DFT results

Within DFT-r2SCAN, the (100) surface of MgLa2P2 (P4/mbm) (11.5 Å thin film) is found to have a surface energy σ of 1.54 J m⁻².